Computed values

[r2SCAN+rVV10] Cu2ZnSnTe3Se(110) slab (space group Cm, No. 8), top layer Te, then Zn: work function = 5.47 eV
[DFT (r2SCAN)] CaNi2Si2(001) slab (space group I4/mmm, No. 139), top layer half a layer of Ca, then Si: surface energy = 1.47 J/m2
[r2SCAN with HSE06 band edges] GeAt4O12 (space group P-1), O vacancy, site 2i at 0.16 0.24 0.88, in equilibrium with the phases into which the crystal would decompose (remark: further charges may be stable): formation energy with Fermi level in mid gap = 0.89 eV
[r2SCAN+rVV10 with HSE06 band edges] BaTeS3 (space group Pnma, No. 62), Cl_S, 4c site at fractional coordinates (0.13, 0.25, 0.56), growth optimized for forming this defect: formation energy with Fermi level in mid gap = 1.12 eV
[hybrid DFT (HSE06)] bixbyite In2O3, Zn_In (remark: the host may rearrange around Zn_In(+1)): transition level above valence band (+1/0) = 0.60 eV, transition level below conduction band (+1/0) = 2.00 eV
[r2SCAN+rVV10] AuIn4S3 (space group Pmmn), (001) surface, ending in In over Au: tensile surface stress averaged over directions = -0.5 N/m
[r2SCAN with HSE06 band edges] Tb2Ti2O5S2 (space group I4/mmm), antisite Tb on the Ti sublattice, in the growth regime where the defect forms most readily: formation energy with Fermi level at valence band top (charge 0) = 2.24 eV, formation energy with Fermi level at valence band top (charge -1) = 2.25 eV
[DFT (r2SCAN)] CaN2(001) slab (space group I4/mmm, No. 139), top layer N, then Ca: surface energy = 0.67 J/m2
[r2SCAN+rVV10] Ag2SnTeSe2(110) slab (space group Cmc21, No. 36), top layer half a layer of Se, then Ag: outer atoms move out from slab middle (Se) = 0.15 Å
[hybrid DFT (HSE06)] Mg2HgTe3 (space group Cc, No. 9), Dy_Hg (remark: 4f levels left out): transition level above valence band (+1/-1) = 1.78 eV, transition level below conduction band (+1/-1) = 0.29 eV
[r2SCAN+rVV10] orthorhombic GeS(001) slab (space group Pnma, No. 62), top layer S, then Ge: surface energy = 0.53 J/m2
[hybrid DFT (HSE06)] Ca3InP3 (space group Pnma, No. 62), V_Ca, on the 4c site with fractional coordinates (0.27, 0.25, 0.29) (remark: further charges may be stable): transition level above valence band (+2/0) = 0.27 eV, transition level below conduction band (+2/0) = 1.41 eV, transition level above valence band (0/-2) = 0.38 eV, transition level below conduction band (0/-2) = 1.30 eV
[hybrid DFT (HSE06)] monoclinic SrAl2O4, O_i: transition level above valence band (+1/0) = 0.49 eV, transition level below conduction band (+1/0) = 5.46 eV, transition level above valence band (0/-1) = 2.92 eV, transition level below conduction band (0/-1) = 3.03 eV, transition level above valence band (-1/-2) = 2.93 eV, transition level below conduction band (-1/-2) = 3.02 eV
[r2SCAN with HSE06 band edges] CaH2P2O7 (space group C2/c), Na on Ca's site (remark: further charges may be stable): transition level above valence band (0/-1) = 2.45 eV, transition level below conduction band (0/-1) = 5.25 eV
[r2SCAN+rVV10 with HSE06 band edges] 2H-MoS2, H_S: zero phonon line (hole capture at charge -1) = 0.84 eV, relaxation energy (hole capture at charge -1) = 0.10 eV, mean phonon energy (hole capture at charge -1) = 35 meV, lower bound on the Huang Rhys factor (hole capture at charge -1) = 2.8, classical barrier to nonradiative capture (hole capture at charge -1) = 1.40 eV, emission peak if radiative (hole capture at charge -1) = 0.74 eV
[r2SCAN with HSE06 band edges] chalcopyrite BeSiN2 (space group I-42d), Be on Si's site: emission width at 300 K (electron capture at charge -1) = 0.75 eV
[r2SCAN+rVV10 with HSE06 band edges] wurtzite InP (space group P63mc), In on P's site, in the growth that favours it most: formation energy with Fermi level at valence band top (charge -2) = 4.47 eV
[DFT (r2SCAN)] RhSn2(110) slab (space group I4/mcm, No. 140), top layer half a layer of Sn, then Sn: tensile surface stress averaged over directions = 1.8 N/m
[DFT (r2SCAN)] Sr2DyCu2GaO7(411) slab (space group Ima2, No. 46), top layer O, then O (out of Cu2O5) and Sr, from the bulk band edges (remark: 4f levels left out): ionization potential = 4.53 eV
[r2SCAN+rVV10] VS2 (space group P63mc, No. 186): exfoliation energy = 22.7 meV/Å², exfoliation energy = 69 meV/atom, layer ionisation energy = 5.74 eV, layer electron affinity = 5.65 eV
[r2SCAN+rVV10] C9H8MnO6(001) slab (space group P21, No. 4), top layer 2 H (out of C2H3), then 2 C (out of C2H), CH, C, H (out of C2H), C2H (out of C2H3) and CHO, from the bulk band edges: electron affinity = 1.81 eV
[DFT (r2SCAN)] LaNi4Si (space group Cmmm), (010) surface, ending in LaSi over Ni: work function = 2.77 eV
[DFT (r2SCAN)] Sr4RhO6(10-11) slab (space group R-3c, No. 167), top layer O, then 2 Sr and, on the other side, top layer Sr, then 2 O: mean surface energy = 1.16 J/m², mean tensile surface stress averaged over directions = 0.4 N/m
[DFT (r2SCAN)] Ni3Ir2(01-15) slab (space group R-3m, No. 166), top layer Ni3Ir2, then Ni3Ir2: outer atoms move out from slab middle (Ir) = -0.01 Å
[hybrid DFT (HSE06)] SiSeS (space group P21/c, No. 14): theoretical layer band gap = 3.88 eV
[r2SCAN with HSE06 band edges] Ga2S3 (space group Imm2), interstitial Ga: zero phonon line (electron capture at charge +3) = 1.36 eV, relaxation energy (electron capture at charge +3) = 0.45 eV, mean phonon energy (electron capture at charge +3) = 23 meV, lower bound on the Huang Rhys factor (electron capture at charge +3) = 19.0, classical barrier to nonradiative capture (electron capture at charge +3) = 0.47 eV, emission peak if radiative (electron capture at charge +3) = 0.91 eV
[r2SCAN with HSE06 band edges] PbSb2O6-type CaSb2O6 (space group P-31m), Cl on O's site (remark: further charges may be stable): unpaired electrons (charge +1) = 0.00, unpaired electrons (charge 0) = 1
[DD-RSH-CAM] MgInAlTe4 (space group I-4, No. 82), V_Mg (remark: further charges may be stable): transition level above valence band (+3/+2) = 0.06 eV, transition level below conduction band (+3/+2) = 2.45 eV, transition level above valence band (+2/+1) = 0.17 eV, transition level below conduction band (+2/+1) = 2.35 eV, transition level above valence band (+1/0) = 0.46 eV, transition level below conduction band (+1/0) = 2.06 eV
[hybrid DFT (HSE06)] BaCF (space group C2/m), (111) surface, ending in F over Ba, from the bulk band edges: ionization potential = 5.59 eV
[DFT (r2SCAN)] LaNi2Ge2(101) slab (space group I4/mmm, No. 139), top layer Ge, then Ni: tensile surface stress averaged over directions = 2.0 N/m
[r2SCAN+rVV10] ordered CdSnSb1.5P0.5(001) slab (space group C2, No. 5), top layer Sb, then Cd: work function = 4.41 eV
[hybrid DFT (HSE06)] AgPtAsS2(010) slab (space group Cmc21, No. 36), top layer Ag, then S, from the bulk band edges: electron affinity = 4.02 eV